Ge36As21Se25S18 glass | r²SCAN with HSE06's shift (remark: a learned potential made the glass; this method failed a lab check: Tauc gap, between like materials) | computed band gap energy by the Tauc method 0.984 eV
42.1HfO2·40.9ZrO2·17Al2O3 glass | r²SCAN+rVV10 (remark: a learned potential made the glass) | mass density 6.438 g/cc | Young's modulus of elasticity 141 GPa | average number of nearest neighbors per cation 5.87 | avg. bond length 2.045 angstrom | energy of formation -3.56 eV/atom
non-crystalline Fe68Si18B14 | r²SCAN (remark: a learned potential made the glass) | mass density 6.799 g/cc | CN_avg 12.1 | avg. bond length 2.494 angstrom | energy of formation -0.0683 eV/atom
62.6In2O3·29.3SnO2·8.1ZrO2 glass | r²SCAN+rVV10 (remark: a learned potential made the glass) | mass density 6.748 g/cc | Young's modulus of elasticity 115 GPa | average number of nearest neighbors per cation 5.75 | avg. bond length 2.144 angstrom | energy of formation -1.89 eV/atom
45.2SiO2·19Al2O3·35.7MgO glass | r²SCAN (remark: a learned potential made the glass) | computed band gap (tail states included) 4.23 eV
amorphous As43Ag5Se52 | r²SCAN+rVV10 (remark: a learned potential made the glass) | mass density 4.687 g/cc | Young's modulus of elasticity 18.4 GPa | CN_avg 2.66 | avg. bond length 2.473 angstrom | energy of formation -0.0155 eV/atom
58ZnO·13.6In2O3·9.9Ga2O3·18.5SnO2 glass | r²SCAN (remark: a learned potential made the glass) | static k value 15.1
amorphous Si56Ge24Mg20 oxide | r²SCAN+rVV10 (remark: a learned potential made the glass) | mass density 2.879 g/cc | Young's modulus of elasticity 69.5 GPa | average number of nearest neighbors per cation 4.17 | avg. bond length 1.742 angstrom | energy of formation -2.64 eV/atom
34.7Al2O3·26.6Y2O3·38.7HfO2 glass | r²SCAN+rVV10 (remark: a learned potential made the glass) | mass density 5.598 g/cc | Young's modulus of elasticity 135 GPa | average number of nearest neighbors per cation 5.65 | avg. bond length 2.088 angstrom | energy of formation -3.58 eV/atom
amorphous N55Si40C5 at 2.630 g/cm³ | r²SCAN with HSE06's shift (remark: a learned potential made the glass; this method failed a lab check: refractive index) | refractive index at 633 nm 2.052
81ZrO2·10.1Al2O3·8.9Sc2O3 glass | r²SCAN (remark: a learned potential made the glass) | static k value 20.1
Ge21As21Te9Se49 glass | r²SCAN with HSE06's shift (remark: a learned potential made the glass) | refractive index at 1550 nm 2.851
40.6In2O3·27.5SnO2·27.5ZnO·4.3Ga2O3 glass | r²SCAN (remark: a learned potential made the glass) | static k value 15.7
amorphous Sb40Se60 | r²SCAN+rVV10 (remark: a learned potential made the glass) | mass density 5.209 g/cc | Young's modulus of elasticity 18.2 GPa | energy of formation -0.195 eV/atom
Ge28As18Te54 glass | HSE06 (remark: a learned potential made the glass) | computed bandgap energy with band tails omitted 1.32 eV
71.4HfO2·20.5ZrO2·8.1Lu2O3 glass | r²SCAN (remark: a learned potential made the glass) | static k value 19.7
Ge9Sb32Se28S31 glass | r²SCAN with HSE06's shift (remark: a learned potential made the glass; this method failed a lab check: Tauc gap, between like materials) | computed band gap energy by the Tauc method 1.67 eV
(SnO2)0.66(ZnO)0.34 glass | r²SCAN (remark: a learned potential made the glass) | static k value 14.7
amorphous Hf50Zr29Y21 oxide | r²SCAN with HSE06's shift (remark: a learned potential made the glass) | computed band gap energy by the Tauc method 5.33 eV | refractive index at 633 nm 2.098
amorphous Ge8Te75Se17 | r²SCAN with HSE06's shift (remark: a learned potential made the glass) | refractive index at 1550 nm 4.461
Si79N11H10 glass (at.%, mass density 2.235 g cm⁻³) | r²SCAN (remark: a learned potential made the glass) | static k value 14.7
amorphous Fe48Co22Ni19P11 | r²SCAN (remark: a learned potential made the glass) | mass density 7.823 g/cc | CN_avg 12.4 | avg. bond length 2.537 angstrom | energy of formation -0.0576 eV/atom
(ZrO2)0.78(HfO2)0.22 glass | r²SCAN (remark: a learned potential made the glass) | static k value 25.1
50Al2O3·31Ta2O5·19Y2O3 glass | r²SCAN+rVV10 (remark: a learned potential made the glass) | mass density 5.535 g/cc | Young's modulus of elasticity 121 GPa | average number of nearest neighbors per cation 5.34 | avg. bond length 1.988 angstrom | energy of formation -3.28 eV/atom